First-principles data

Calculations on Bi1 Ir4 Sb3 Sc3 Zr1 (space group P-43m, No. 215) with r2SCAN yield a magnetic moment of 0.00 μB/atom. Calculations on calcium magnesium nitride (space group P-3m1, No. 164) with r2SCAN yield a magnetic moment of 0.00 μB/atom. Calculations on N2 O7 W1 (space group P21, No. 4) with r²SCAN+rVV10 yield a magnetic moment of 0.00 μB/atom. Calculations on Mn5 Pd1 Pt4 (space group P4/m, No. 83) with r2SCAN yield a magnetic moment of 0.00 μB/atom.